DFT results

r²SCAN predicts that IrAgPb2 in Fm-3m has a formation energy per atom of 0.38 eV per atom.
isotropic Eliashberg theory in r2SCAN gives monoclinic Ra4PdPt4Cd in C2/m a T_c obtained from the isotropic Eliashberg equations with the r²SCAN functional of 0.0 K.
r²SCAN predicts that orthorhombic YTaNb2O6 in Amm2 has a volume per atom of 12.8 Å^3/atom.
r²SCAN predicts that orthorhombic Sc3C4 in Immm has a shear elastic modulus of 62 GPa and an E-modulus of 162 GPa.
GGA-PBEsol gives Hf5Si3 in I4/mcm a ρ of 11.34 g/cm³, a ΔE vs. competing phases of 68 meV atom⁻¹ and a density of states at the Fermi level of 0.94 per eV per atom. As measured, Hf5Si3 (P63/mcm) has a density of 10.837 g/cm³ (X-ray).
r2SCAN+rVV10 gives monoclinic AgCdGa6Te10 in C2 a ρ of 5.78 g/cm³, a ΔE vs. competing phases of 23 meV atom⁻¹ and a cohesive energy of the solid of 3.02 eV per atom.
r²SCAN predicts that AgBe3AlTe5 in P1 has a clamped-ion permittivity ε_∞ computed with the r2SCAN functional of 7.40.
rev-vdW-DF2 predicts that trigonal CsBe2SbF8 in P-3 has a formation energy per atom of -2.95 eV per atom.
r2SCAN+rVV10 predicts that antiperovskite Ba3SnO in Pm-3m (remark: only rough, in a semimetal) has a ratio of the two largest principal plasma energies (smaller/larger) of 1.
Meep, on r2SCAN with the gap of HSE06 gives monoclinic ordered Ga0.25Al0.75N in Pm an extinction ratio of the wire-grid polarizer at 193 nm of 7.2 dB and a transmittance of the wire-grid polarizer at 193 nm of 57 %.
Boltzmann equation in PET-OMat, on a structure that the potential relaxed and DFT didn't predicts that orthorhombic FeTaO4 (iron(III) tantalate) in Cmmm (temperature: 300) has a relative weight of the Wigner coherence term in κ_lat at 300 K (BTE with an ML interatomic potential) of 2.98 %, a Γ_4ph/Γ_total of heat-carrying modes (300 K, BTE, ML potential) of 8.3 %, a MLIP-BTE mean free path Λ_50 at 50% thermal conductivity accumulation at 300 K of 21.0 nm, a MLIP lattice thermal conductivity in the a direction at 300 K from the phonon BTE of 6.17 W m⁻¹ K⁻¹, a b-axis lattice thermal conductivity at 300 K (machine-learned interatomic potential, phonon BTE) of 12.11 W m⁻¹ K⁻¹ and a lattice thermal conductivity along [001] at 300 K obtained by solving the BTE with MLIP force constants of 20.46 W m⁻¹ K⁻¹.
r2SCAN, Reuss's bound at 300 K gives α-niobium dioxide in I41/a a bulk modulus (Reuss bound) at 300 K calculated with r²SCAN of 231.5 GPa. Experiment gives NbO2 (I41/a) a bulk modulus of 235.42 GPa (tetragonal, 296 K, adiabatic, Hill average from single-crystal constants, ultrasonic pulse).
r²SCAN gives tetragonal ordered PdI1.5Br0.5 in P-4 (temperature: 300) a largest principal value of the r2SCAN BTE lattice thermal conductivity tensor at 300 K of 1.13 W m⁻¹ K⁻¹, an isotropic average of the lattice thermal conductivity tensor at 300 K without isotopic disorder (phonon Boltzmann equation, r2SCAN meta-GGA) of 0.70 W m⁻¹ K⁻¹, a fractional four-phonon contribution to the inverse lifetime of heat-carrying phonons at 300 K from Boltzmann transport theory at the r2SCAN level of 18.6 %, a mean free path above which phonons carry half of the heat at 300 K (Boltzmann transport, r²SCAN) of 8.6 nm, a κ_L along a at 300 K (BTE, r2SCAN) of 0.46 W m⁻¹ K⁻¹ and a component of the lattice thermal conductivity tensor along b at 300 K (DFT-r2SCAN, BTE) of 0.46 W m⁻¹ K⁻¹.
r²SCAN gives the (010) surface of NaCu3O2 in Ibam (remark: may be polar) a surface energy γ of 1.71 J m⁻².
r2SCAN+U+rVV10 gives orthorhombic Ba2CuF6 in Cmce (remark: the magnetic order is undecided) a largest local moment of 0.79 μ_B, a saturation magnetisation μ_0M_s of 0.09 T and an energy of the lowest non-ferromagnetic order relative to the ferromagnetic state of 0.0 meV per magnetic atom.
r²SCAN predicts that cubic LiMn3Te4 in P-43m has a bulk modulus B_0 of 35 GPa.
HSE06+D3 predicts that orthorhombic Be3I4Br2 in Pna21 has a volume per atom of 30.4 Å^3/atom.
HSE predicts that orthorhombic SrCdO2 in Pmmn has a computed minimum vertical gap between the valence and conduction bands of 3.40 eV.
r2SCAN, for the best-conducting or the mean polarisation gives cubic BaNbO3 a lowest plasmon energy for the most conductive or the average polarisation of 2.12 eV.
r²SCAN gives WBe2 in I4/mmm a formation energy per atom of 0.12 eV per atom.
r2SCANh gives cubic scandium oxide in Ia-3 a net magnetization of 0.00 μ_B/atom.
r2SCAN, quasi-harmonic to first order predicts that monoclinic PtHfO4 in P2/c has a r²SCAN orientation-averaged coefficient of linear thermal expansion at 300 K of 3.2 10⁻⁶/K, a r²SCAN mean coefficient of linear thermal expansion (CLTE) between 300 and 1000 K of 4.4 10⁻⁶/K, a Grüneisen γ (300 K, r²SCAN) of 0.78 and a thermal pressure coefficient αK_T at 300 K calculated with r²SCAN of 2.07 MPa/K.
r²SCAN predicts that monoclinic Sr3Mg2CdZn3Sb6 in Cm has a shear elastic modulus of 26 GPa and an E-modulus of 64 GPa.
r²SCAN gives CuAlSi2As4 in P-42c a bulk modulus B_0 of 82 GPa.
r²SCAN predicts that monoclinic Hf2Mo2C3 in C2/m has an imaginary part of the interband dielectric function averaged over 800–2500 nm of 23.0, a ⟨σ_abs⟩/V over the 700–1350 nm band for a small sphere in H₂O of 5.7 μm² per μm³ and a ⟨σ_abs⟩/V over the 400–700 nm band for a small sphere in H₂O of 12.4 μm² per μm³.
r2SCAN+rVV10 predicts that the tetragonal Ta2W3Si10 (001) surface in I4/mmm has a surface energy γ of 2.77 J m⁻².
Boltzmann equation in r2SCAN+U predicts that tetragonal TlCuO in I-4m2 (temperature: 300) has an average phonon linewidth-to-frequency ratio at 300 K from the Boltzmann transport equation with r2SCAN+U of 9.10 %.
HSE predicts that NiPtS2Cl2 in P2/m has a computed minimum vertical gap between the valence and conduction bands of 1.86 eV.
HSE predicts that trigonal KZr2Ni2BiSb2 in P3m1 has a computed minimum vertical gap between the valence and conduction bands of 1.01 eV.
r2SCAN+rVV10 predicts that monoclinic Li2BeSnTe4 in Pm has a shear elastic modulus of 8 GPa and an E-modulus of 23 GPa.
r2SCAN+U gives triclinic Tm2Cu(SO4)2(TeO3)2 in P-1 (remark: without scattering by spins) a κ_L along a at 300 K (BTE, r2SCAN+U) of 2.41 W m⁻¹ K⁻¹, a lattice thermal conductivity along the b axis at 300 K (BTE, r2SCAN+U) of 1.62 W m⁻¹ K⁻¹, a c-axis lattice thermal conductivity at 300 K from the Boltzmann transport equation with r2SCAN+U of 1.76 W m⁻¹ K⁻¹, a maximum directional κ_L at 300 K from the r2SCAN+U phonon Boltzmann transport equation of 2.48 W m⁻¹ K⁻¹ and an orientation-averaged κ_ph at 300 K with all elements monoisotopic (Boltzmann transport, r2SCAN with a Hubbard U correction) of 2.02 W m⁻¹ K⁻¹.
r²SCAN predicts that NaYMg2Cd4Te8 in P-3m1 has a shear elastic modulus of 14 GPa and an E-modulus of 37 GPa.